Simulation summary

thermal ALD of Ti5Si3 on Si/Ti-terminated Ti5Si3(0001) from TiCpCl3, then SiH2I2, doses: 10 Pa for 2 s then 100 Pa for 10 s, with 5 s purges by a mean-field microkinetic model on optB88-vdW//rev-vdW-DF2 (worse than guessing on published processes) (remark: this model missed its lab check; the model has no sink for the precursor's carbon, so any that stays limits growth; etching, with solid SiC favoured; that may be false, as this functional puts deposition too far uphill; the amount may depend on the film's assumed reach; etching may be this functional's error) -> net Si GPC at 400 °C -5.6 atoms/nm², net Ti GPC at 400 °C -9.4 atoms/nm²
thermal ALD of ZrSi2 on Si-terminated ZrSi2(021) (axes c < a < b) from ZrCp2Cl2, then SiH3Cl, doses: 10 Pa for 2 s then 100 Pa for 10 s, with 5 s purges by a mean-field microkinetic model on r²SCAN+rVV10//rev-vdW-DF2 (worse than guessing on published processes) (remark: this model missed its lab check; the model has no sink for the precursor's carbon, so any that stays limits growth; no growth of ZrSi2, with solid SiC favoured; that may be false, as this functional puts deposition too far uphill) -> net Si GPC at 400 °C 0.00 atoms/nm², net Zr GPC at 400 °C 0.00 atoms/nm²
thermal ALD of TiSi on Si-terminated TiSi(210) (axes b < c < a) from Ti(CH3)2Cp2, then SiH3N(CH3)2, doses: 10 Pa for 2 s then 100 Pa for 10 s, with 5 s purges by a mean-field microkinetic model on rev-vdW-DF2 (worse than guessing on published processes) (remark: this model missed its lab check; growth from the precursor alone may be false; the model has no sink for the precursor's carbon, so any that stays limits growth; no growth of TiSi, with solid C favoured; that may be false, as this functional puts deposition too far uphill) -> net Si GPC at 400 °C 0.00 atoms/nm², net Ti GPC at 400 °C 0.00 atoms/nm²
thermal Ti(CH3)Cl3–SiH2I2 ALD cycle for TiSi2 on the Si/Ti-terminated (131) face of C54-TiSi2 (a < b < c), doses: 10 Pa for 2 s then 100 Pa for 10 s, with 5 s purges by a mean-field microkinetic model on optB88-vdW//rev-vdW-DF2 (worse than guessing on published processes) (remark: this model missed its lab check; growth from the precursor alone may be false; the model has no sink for the precursor's carbon, so any that stays limits growth; saturation is unsure, as dense layers rebuild the surface; no growth of TiSi2, with solid C favoured; that may be false, as this functional puts deposition too far uphill) -> net Si GPC at 200 °C 0.00 atoms/nm², net Ti GPC at 200 °C 0.00 atoms/nm², net Si GPC at 300 °C 0.00 atoms/nm², net Ti GPC at 300 °C 0.00 atoms/nm²